[r2SCAN on HSE06 geometries] monoclinic gallium(III) oxide, (Fe(Ga)–Li(Ga)) defect complex, charge +1, spin 3, on the Ga site with 4 O at a mean 1.84 Å and the Ga site with 6 O at a mean 2.00 Å, about C1 symmetry, nucleus: O with 2 Ga at 1.82 to 1.96 Å and 1 Fe at 1.97 Å, 1.97 Å from the atom with the most spin: quadrupole coupling eQVzz/h of ¹⁷O = 4.55 MHz, net spin on the atom (in its Voronoi cell) = 0.164 electrons
[rev-vdW-DF2//r2SCAN+rVV10] OH-covered amorphous HfO2 (6.7 nm⁻²), etch step *Hf + *OH + HF(g) + NH3(g) → *Hf-F + H2O(g) + NH3(g) (HF turning OH into H2O, with NH3 as the proton's relay), 1.19 nm² cell (remark: not checked against measurements; one patch of a glass that a learned potential made; the product is barely a minimum): reaction energy (from the separated reactants to the adsorbed products, before desorption) = -1.51 eV
[r²SCAN] Mo-site Ti at the symmetric tilt grain boundary with (103) boundary plane and [010] tilt axis in C11b MoSi2, one solute atom per 0.99 nm² (remark: not checked against measurements): segregation energy from a substitutional site in bulk MoSi2 (negative if bound) (most stable site) = -0.54 eV
[RPBE//r2SCAN+rVV10] otherwise H-covered Ge(001) with a (2×1) reconstruction, reaction H* + Br* → HBr(g) (recombinative desorption) at neighbouring atoms of two dimers in one row (Ge-H and Sn-Br), 2.56 nm² cell (remark: r2SCAN+rVV10 missed its lab check on barriers; no saddle was found): activation barrier = 1.64 eV, overall barrier (largest rise from any state to a later one, desorption included) = 1.94 eV
[r²SCAN] Si diffusion along the Σ7 (321)[-111] symmetric tilt grain boundary in fcc Al (remark: this method missed its lab check): energy of the substitutional Si above the most stable state of Si there = 0.00 eV, energy of the pair of substitutional Si and a vacancy on Al sites above the most stable state of Si there = 0.33 eV, energy of the Si interstitial or interstitialcy above the most stable state of Si there = 0.25 eV
[LAK with a full core hole on r2SCAN geometries] a-In-Ga-O (cation ratio In:Ga = 2:1), O atom (neighbours Ga at 1.88 Å (which has 5 O), In at 2.07 Å (5 O), In at 2.22 Å (6 O); 3.53 Å from the defect) at an O vacancy (charge +2; the missing O was bonded to 2 In and 1 Ga; nearest metals Ga at 2.6 Å, In at 2.6 Å, In at 2.8 Å, In at 3.2 Å and In at 3.4 Å) (remark: such values missed their lab check; a learned potential made the glass; includes a lasting rearrangement of the glass): shift of the onset of the O K-edge absorption (relative to the same atom without the defect) = -0.43 eV, shift of the centroid of the O K-edge absorption (relative to the same atom without the defect) = -0.08 eV
[PBEsol on r2SCAN geometries] Ta2C (tantalum hemicarbide) in P-3m1, Hf diffusion by exchange with a vacancy, on Ta's site, paired with a vacancy of Ta (remark: not checked against measurements; activation energies built on it missed their lab check): migration barrier (within the (001) plane) = 3.47 eV, upper bound on the migration barrier (in all three dimensions) = 5.92 eV, top of the highest hop in which the guest moves (above the lowest guest-vacancy pair) = 2.16 eV
[r2SCAN+rVV10//rev-vdW-DF2] splitting of adsorbed CH into adsorbed carbon and hydrogen atoms on the iridium (111) surface already carrying 9.7 oxygen atoms per square nanometer, 1.03 nm² cell (remark: the same calculation in rev-vdW-DF2 missed its lab check on clean surfaces' barriers; the barrier may be too high, as the path starts above the reactants' lowest state; the layer rearranges into a higher form than its reference, and a lower one may exist; the search may have missed a lower arrangement of the layer): energy of the transition state less that on the clean surface, both relative to the gas = 1.63 eV